First-principles data

According to ωB97M-V/SMD//B3LYP-D4, the third transition state in the aqueous cleavage of the Ge-Ge bond of GeH3-GeH3 (a cluster model of germanium) by F⁻ with NH4⁺ (3 further explicit waters, etchant at 1 mol/L, its parts already together, direct path with no adduct; at this point: H transfer) has an intrinsic atomic orbital charge on the central Ge of 0.82 e and an intrinsic atomic orbital charge on the leaving Ge of -0.11 e.

At the ωB97M-V/SMD//B3LYP-D4 level, the intermediate in the aqueous cleavage of the Ge-Ge bond of GeH2-Ge on an edge of a ten-atom cage cut from germanium and capped with H, as on a (100) face (a cluster model of germanium) by OH⁻ (3 further explicit waters, etchant at 1 mol/L, direct path with no adduct; at this point: with the bond broken and a new group on the center) shows an intrinsic atomic orbital charge on the central Ge of 0.69 e, an intrinsic atomic orbital charge on the leaving Ge of -0.39 e and a Ge-O Wiberg bond order (new bond) of 0.71.

At the ωB97M-V/SMD//B3LYP-D4 level, the first intermediate in the aqueous oxidation of the Ge-Ge bond of Ge(OH)F2-GeH3 (a cluster model of germanium) by peracetic acid (3 further explicit waters, etchant at 1 mol/L, multistep oxidation; at this point: with the bond broken and nothing in its place) shows an intrinsic atomic orbital charge on the central Ge of 0.94 e and an intrinsic atomic orbital charge on the leaving Ge of 0.83 e.